Task: estimate the r2SCAN+rVV10 result for SrBi2 in P21/m.
Answer: dNN(Bi–Bi) 3.11 Å and shortest Sr–Bi bond length 3.45 Å

Task: estimate the r2SCAN+rVV10 result for C16H18Cl2N2Pd in P-1.
Answer: shortest H–C bond length 1.08 Å, shortest N–C bond length 1.30 Å, dNN(C–C) 1.38 Å, shortest N–Pd bond length 2.02 Å and shortest Pd–Cl bond length 2.30 Å